When a (001) slab of BeTi3O [#63] is calculated with DFT-r2SCAN, the specific surface energy is 2.3 J/m2.
When WHf3N6 [#206] is calculated with r2SCANh, the total magnetic moment per atom is 0.0 μB per atom.